First-principles data

transition-state theory on HSE06-D3(BJ)//r2SCAN+rVV10 gives the etch step (*O)2SiF2 + PF3(g) → (*O)SiF3 + *OPF2 (PF3 breaking the Si-O back bond; once the site has reacted with 1 HF) on amorphous SiO<sub>2</sub> surface bearing 4.1 OH per square nanometer (Si center, neighbors before reaction F (1.57 Å), F (1.58 Å), O (1.60 Å) and O (1.61 Å), scission of the 1.61 Å bond, 1.45 nm² cell) (remark: r2SCAN+rVV10 missed its lab check on barriers; one patch of a glass that a learned potential made; one site of one small amorphous model; the surface is metastable, as it has a lower form) a log10 reaction rate (s⁻¹ per free site, from gas, 1 Torr, 25 °C) of -27.5, a log10 reaction rate (s⁻¹ per free site, from gas, 1 Torr, 250 °C) of -15.4, a log10 reaction rate (s⁻¹ per free site, from gas, 1 Torr, 600 °C) of -8.7, a log10 of the elementary-step rate constant in s⁻¹ from the adsorbed state at T = 25 °C of -25.8, a log10 of the elementary-step rate constant in s⁻¹ from the adsorbed state at T = 250 °C of -9.9 and a log10 of the elementary-step rate constant in s⁻¹ from the adsorbed state at T = 600 °C of -1.5.